Simulation summary

Crystal  System  Method  Remark  Result
m-hafnium(IV) oxide  point defect Si_Hf, q = -1, point group C1  DFT (r2SCAN)  -  mean distance from Si to 3 O neighbours (for the defect's Si) 1.680 Å; net spin moment 1 μB
H at an interstitial site in amorphous In-Ga-Zn oxide (In:Ga:Zn = 3:2:1 at. ratio)  averaged across sites, EF at the CBM, relative to half the H2 energy  HSE06 (relaxed in HSE06)  a learned potential made the glass; not checked against measurements  formation energy (charge +1) -0.77 eV; formation energy (charge -1, counting only the hydride at -1) 1.20 eV